{"formula": "Sr2CdO3", "sg": "Imm2", "xc": "SevenNet-l3i5 (machine-learned potential)", "remark": "without LO-TO splitting", "highest phonon wavenumber at q = 0 (without LO–TO splitting) [cm⁻¹]": 437}
{"formula": "monoclinic ZrHfCa2SbP3", "sg": "Pm", "case": "(001) plane strained biaxially by +1%", "xc": "PET-MAD-S 1.6 (machine-learned potential)", "remark": "without LO-TO splitting", "highest phonon wavenumber at q = 0 (without LO–TO splitting) [cm⁻¹]": 307}
{"formula": "orthorhombic magnesium cadmium zinc selenide (MgCd2ZnSe4)", "sg": "Pmm2", "xc": "DFT (r2SCAN)", "remark": "without LO-TO splitting", "highest phonon wavenumber at q = 0 (without LO–TO splitting) [cm⁻¹]": 282}
{"formula": "orthorhombic ZnCu2GeSe2Te2", "sg": "Fmm2", "xc": "DFT-PBEsol", "remark": "without LO-TO splitting", "highest phonon wavenumber at q = 0 (without LO–TO splitting) [cm⁻¹]": 237}
{"formula": "trigonal calcium gallium silicide (CaGa2Si2)", "sg": "P-3m1", "xc": "PET-OMat-S (machine-learned potential)", "remark": "without LO-TO splitting", "highest phonon wavenumber at q = 0 (without LO–TO splitting) [cm⁻¹]": 290}
{"formula": "ZnAs2", "sg": "Pna21", "xc": "DFT (r2SCAN)", "remark": "without LO-TO splitting", "highest phonon wavenumber at q = 0 (without LO–TO splitting) [cm⁻¹]": 271}
{"formula": "tetragonal Mg2Sr2SiGe", "sg": "P4mm", "xc": "MACE-MPA-0 (machine-learned potential)", "remark": "without LO-TO splitting", "highest phonon wavenumber at q = 0 (without LO–TO splitting) [cm⁻¹]": 256}
{"formula": "cubic lithium tantalum osmium silicide (LiTaOsSi)", "sg": "F-43m", "xc": "DFT-PBEsol", "remark": "without LO-TO splitting", "highest phonon wavenumber at q = 0 (without LO–TO splitting) [cm⁻¹]": 463}
{"formula": "triclinic VCsOBrCl3", "sg": "P1", "case": "(100) plane strained biaxially by -2%", "xc": "DFT-PBEsol", "remark": "without LO-TO splitting", "highest phonon wavenumber at q = 0 (without LO–TO splitting) [cm⁻¹]": 1041}
{"formula": "monoclinic GeCu2O4", "sg": "C2/c", "case": "+1.2% axial strain in the [100] direction", "xc": "DFT (r2SCAN)", "remark": "without LO-TO splitting", "highest phonon wavenumber at q = 0 (without LO–TO splitting) [cm⁻¹]": 772}
{"formula": "rhombohedral magnesium lead tin sulfide (Mg2Pb2SnS5)", "sg": "R3m", "case": "+2.4% axial strain in the [0001] direction", "xc": "DFT (r2SCAN)", "remark": "without LO-TO splitting", "highest phonon wavenumber at q = 0 (without LO–TO splitting) [cm⁻¹]": 326}
{"formula": "trigonal TlScGeCl6", "sg": "P312", "xc": "DFT-PBEsol", "remark": "without LO-TO splitting", "highest phonon wavenumber at q = 0 (without LO–TO splitting) [cm⁻¹]": 291}